DFT results

## adsorbate-free Ru (0001) facet, surface Ru atom (bonded to 9 Ru, and to Cl and Hf of the adsorbate; level with the adsorbate-free surface's top heavy atom) beside reacted HfCp2Cl2 (split into C10H10ClHf (on Ru) and Cl (on Ru)), adsorption density 0.99 nm⁻²
PBEsol ΔSCF on r²SCAN+rVV10 geometries results
remark: its lab check passed, but had no case like this; other products may be lower
EB(Ru 3d5/2) (EF = 0, calibrated to one experimental line): 279.79 eV
Ru 3d5/2 chemical shift referenced to the substrate's own Ru 3d5/2 line: -0.21 eV